First-principles data

ordered BaMg0.5Zn0.5Ge (space group C2/m, No. 12) by rev-vdW-DF2 (remark: doubtful: it includes the strain energy of another functional's geometry) => energy of mixing from BaZnGe and BaMgGe in the P63/mmc structure 12.32 meV/atom